{"formula": "SiO2(101) (α-cristobalite, 4.9 single silanols/nm²)", "case": "band of the C-H stretch of CH bonded to two C and Ru (5 modes per cell) at the reacting site before the step O-Ru(C5H5)(CO)2* + H2O → O-Ru(OH)(CO)2* + CpH (earlier: RuCpEt(CO)2 binds at O-H and loses Et as C2H6), 1.6 nm² supercell", "xc": "r2SCAN+rVV10", "remark": "not checked against measurements", "I_IR per cell (E ⊥ surface) [km/mol]": 7.7}